We ran DFT (r2SCAN) on the Zr8O3N(110) surface (C2/m, No. 12) (terminated by a half-occupied layer of O over 2 Zr) and found that its tensile surface stress averaged over directions is 1.7 N/m. When the (100) surface of Tl6SCl4 (P4/mnc) (ending in Tl (out of TlCl2) over 2 Cl (out of TlCl2) and Tl) is calculated with r2SCAN+rVV10, the tensile surface stress averaged over directions is -0.3 N/m. We ran DFT (r2SCAN) on the cubic Laves phase CaPd2(100) surface (terminated by a half-occupied layer of Pd over Ca) and found that its tensile surface stress averaged over directions is 1.3 N/m. We ran r2SCAN+rVV10 on the AgZn2InTe4(001) surface (I-42m, No. 121) (terminated by a half-occupied layer of Zn over 2 Te) and found that its tensile surface stress averaged over directions is 0.0 N/m. When the Ag7ZnF12(10-11) surface (R-3, No. 148) (terminated by a half-occupied layer of Ag over F) is calculated with DFT (r2SCAN), the tensile surface stress averaged over directions is -0.1 N/m. We ran DFT (r2SCAN) on the (001) surface of Sc8RhPd2 (C2/m) (ending in Sc over ScPd) and found that its tensile surface stress averaged over directions is 1.0 N/m. When the Ta6Zn7(10-11) surface (R-3m, No. 166) (terminated by a half-occupied layer of Zn over 2 Zn) is calculated with DFT (r2SCAN), the tensile surface stress averaged over directions is 2.1 N/m. We ran DFT (r2SCAN) on the (010) surface of V2B3 (Cmcm) (ending in V over B) and found that its tensile surface stress averaged over directions is 2.8 N/m. We ran r2SCAN+rVV10 on the ordered ZnTe0.5Se0.5(11-20) surface (P3m1, No. 156) (terminated by Zn2TeSe over Zn2TeSe) and found that its tensile surface stress averaged over directions is 0.4 N/m. We ran DFT (r2SCAN) on the CaBe13(110) surface (Fm-3c, No. 226) (terminated by a half-occupied layer of CaBe over Be) and found that its tensile surface stress averaged over directions is 1.0 N/m. We ran DFT (r2SCAN) on the La11Mn3C18(11-20) surface (R-3, No. 148) (terminated by a half-occupied layer of La over 3 C) and found that its tensile surface stress averaged over directions is 0.7 N/m. We ran DFT (r2SCAN) on the Ca2PdPtZn(010) surface (Imm2, No. 44) (terminated by Ca over PdPtZn) and found that its tensile surface stress averaged over directions is 1.5 N/m. When the Cs2TeO4(001) surface (Pnma, No. 62) (terminated by Cs over 2 O) is calculated with DFT (r2SCAN), the tensile surface stress averaged over directions is 0.1 N/m. We ran r2SCAN+rVV10 on the Ba3BiO(100) surface (Pm-3m, No. 221) (terminated by a half-occupied layer of Ba2O over BaBi) and found that its tensile surface stress averaged over directions is 1.3 N/m. When the Ba3Mg2Sb4(11-2) surface (C2/m, No. 12) (terminated by Mg over Sb) is calculated with r2SCAN+rVV10, the tensile surface stress averaged over directions is 0.4 N/m. We ran DFT (r2SCAN) on the (100) surface of Nd2HgO4 (C2/m) (ending in O over O and NdHg) (remark: 4f levels left out) and found that its tensile surface stress averaged over directions is 1.6 N/m.